Simulation summary

- a-SiO2 (4.1 OH/nm²), band of the Hf-Cl stretch of Cl bonded to Hf (mixed with the torsion of OH bonded to Si; 2 modes per cell) at the reacting site after the step O-H* + HfCl4 → O-HfCl3* + HCl, cell area 1.5 nm²: PBEsol (remark: not checked against measurements; one small patch, and a learned potential made the glass; the product may have lower forms; less sure, as it couples to atoms that were held) infrared intensity per cell for polarization perpendicular to the surface 36 km/mol